Crystal & Space group & System & Method & Result \\
\hline
β1-NiZn & P4/mmm, tetragonal & - & r2SCAN meta-GGA & density 8.91 g/cm³; energy above competing phases -51 meV/atom; cohesive energy 3.32 eV/atom; states at Fermi level 0.27 per eV per atom \\
SiAs₄Te₇ & P3̄m1, trigonal & - & rev-vdW-DF2 & net moment 0.00 μB per atom \\
antifluorite dirubidium telluride & - & - & diffusion Monte Carlo on cohesion (with LDA's fixed nodes, against r²SCAN+rVV10) & correction by diffusion Monte Carlo to the cohesive energy -0.03 eV per atom \\
Ti3P-type La₃Ge & P4₂/n, tetragonal & - & r2SCAN meta-GGA & energy of formation -0.57 eV per atom \\
MnSn₄ intermetallic & I4/mmm, tetragonal & (112) facet & r²SCAN+rVV10 & work function 4.20 eV \\
Li₃V₂Sb₄ (lithium vanadium antimonide) & P6₃/mmc, hexagonal & - & r2SCAN meta-GGA & bulk modulus 59 GPa \\
(113)-oriented HfCuGeAs surface & P4/nmm, tetragonal & - & r2SCAN meta-GGA & work function 4.61 eV \\
NiIrO₄ (nickel iridium oxide) & P2/c, monoclinic & - & r2SCAN meta-GGA & shear modulus 97 GPa; Young's modulus 244 GPa \\